MACE-MPA-0 (machine-learned potential) gives a Bi substitutional on Se (Bi_Se) (site 1 of 2) in Cu3PSSe3 (Cm) (1-in-12 replacement) a substitutional energy of 0.96 eV.

PET-MAD-S 1.6 (machine-learned potential) predicts that an Y substitutional on Hf (Y_Hf) (site 2 of 3) in hafnium tantalum aluminum carbide (Hf3TaAl2C2) (P3m1) (1-in-12 replacement) has a substitutional energy of 1.21 eV.

DFT (PBEsol) gives a Ru substitutional on Fe (Ru_Fe) in ordered Sr0.75Ca0.25FeO3 (P4/mmm) (1-in-8 replacement) (remark: doubtful) a substitutional energy of 1.32 eV.

DFT-LDA predicts that a Ge substitutional on P (Ge_P) (site 1 of 2) in Ga6P5As (P31m) (1-in-15 replacement) (remark: doubtful: it includes the strain energy of another functional's geometry) has a substitutional energy of 1.47 eV.

AM05 gives a Zn substitutional on Al (Zn_Al) (next to 12 Al) in Au-Al compound AuAl7 (Fm-3m) (1-in-56 replacement) (remark: doubtful: it includes the strain energy of another functional's geometry) a substitutional energy of 0.26 eV.

DFT (PBEsol) predicts that a Bi substitutional on Ni (Bi_Ni) in hafnium nickel silicide (HfNi2Si2) (I4/mmm) (1-in-10 replacement) has a substitutional energy of 5.68 eV.

HSE06+D3(BJ) gives Ge substituting for Se (6-fold site) in Sb2Se2Te (R3m) (1 in 14) (remark: doubtful: it includes the strain energy of another functional's geometry) a substitutional energy of 1.96 eV.

OFR2 predicts that a Zn substitutional on Au (Zn_Au) (site 2 of 2) in Sc-Zr-Au compound Sc5ZrAu4 (P4/mmm) (1-in-16 replacement) (remark: doubtful: it includes the strain energy of another functional's geometry) has a substitutional energy of 0.82 eV.

BEEF-vdW predicts that Li substituting for Ga in Cu6ZnGa (P-6m2) (1 in 6) (remark: doubtful: it includes the strain energy of another functional's geometry) has a substitutional energy of 0.14 eV.

rMS-RPBEl gives Ru substituting for V in VCo3 (Pm-3m) (1 in 8) a substitutional energy of 2.08 eV.

HSE06 hybrid DFT predicts that a Sr substitutional on La (Sr_La) in La-Pt-Cu-In compound La3Pt2CuIn3 (P31m) (1-in-9 replacement) has a substitutional energy of 1.01 eV.

rev-vdW-DF2 gives W substituting for Al in Ti3Al (P63/mmc) (1 in 6) (remark: doubtful: it includes the strain energy of another functional's geometry) a substitutional energy of 1.95 eV.

DFT (PBEsol) gives a Sn substitutional on Ti (Sn_Ti) in titanium vanadium oxide (Ti2VO5) (C2/c) (1-in-8 replacement) (remark: doubtful: it relaxed to a cell whose proportions differ from the given one's by over 8%) a substitutional energy of 4.88 eV.

r2SCAN meta-GGA gives a Bi substitutional on Hf (Bi_Hf) in hafnium vanadium sulfide (HfVS4) (P-3m1) (1-in-6 replacement) (remark: doubtful: it includes the strain energy of another functional's geometry) a substitutional energy of 5.97 eV.

MACE-MPA-0 (machine-learned potential) gives an Au substitutional on Rh (Au_Rh) in Y-Ir-Rh compound Y2Ir3Rh (R-3m) (1-in-4 replacement) a substitutional energy of 0.42 eV.

r2SCAN meta-GGA gives a Co substitutional on Ir (Co_Ir) in B2 IrAl (1-in-16 replacement) a substitutional energy of 0.57 eV.